## monoclinic Ga2S3 [Cc, No. 9], (010)-oriented surface, t_film = 12.8 Å
PBEsol results
ionization energy: 5.92 eV

## Ti2NbN3 [I4/mmm]
TPSS results
density of states within about 0.4 eV of the Fermi level: 0.435 states/eV per atom

## Ba2ZrTiO6 [Fm-3m, No. 225], Cl-for-O substitution, 1/24 substitution
vdW-DF2 results
remark: doubtful: it includes the strain energy of another functional's geometry
substitution energy: 3.73 eV

## HfVO4 [Cmmm, No. 65], (100)-oriented surface, t_film = 13.1 Å
PBEsol results
density of states within about 0.2 eV of the Fermi level: 0.185 states/eV per atom
spin polarisation near the Fermi level: 99.97 %
largest spin moment on one atom: 1.047 μB

## ZrSiTe [P4/nmm, No. 129], (100)-oriented surface, t_film = 9.2 Å
rSCAN results
remark: doubtful: it includes the strain energy of another functional's geometry
surface energy: 1.49 J/m2

## rhombohedral Al4C3, (11-20)-oriented surface, t_film = 6.6 Å
PET-OMat-S (machine-learned potential) results
surface energy: 1.81 J/m2

## ScB7N8 [Cm], neutral N vacancy (site 4 of 8), 48-atom cell
PBE results
largest spin moment on one atom: 0.463 μB

## CdI2-type HfS2, two-dimensional structure, N = 4 layers
PBE+D3(BJ) results
electron affinity: 5.25 eV